DFT results

[DFT-HSE06] SrHOCl in P63mc, hexagonal, (11-20) face, 6.2 Å thick film: surface energy = 0.4 J/m2
[DFT (LDA)] PuRu in Pm-3m, cubic, (110) face, 4.7 Å thick film (remark: doubtful): surface energy = 1.4 J/m2
[DFT-PBEsol] Co4CuSe8 in F-43m, (001) surface, 4.9 Å film: surface energy = 0.4 J/m2
[r2SCAN+rVV10] CaSn2Te3 in P-3m1, trigonal, (10-10) face, 11.6 Å thick film: surface energy = 0.5 J/m2
[DFT-PBEsol] HfV6Sn6 in P6/mmm, (10-11) surface, 12.4 Å film: surface energy = 1.6 J/m2
[DFT (LDA)] Ta4NiP in P4/mcc, tetragonal, (101) face, 5.7 Å thick film (remark: doubtful: it includes the strain energy of another functional's geometry): surface energy = 3.1 J/m2
[DFT-HSE06] Sr5AgZn4 in P4/mmm, tetragonal, (110) face, 10.7 Å thick film (remark: doubtful: it includes the strain energy of another functional's geometry): surface energy = 0.5 J/m2
[DFT-HSE06] La3RhPt2In3 in P-62m, hexagonal, (10-10) face, 13.3 Å thick film (remark: doubtful: it includes the strain energy of another functional's geometry): surface energy = 1.1 J/m2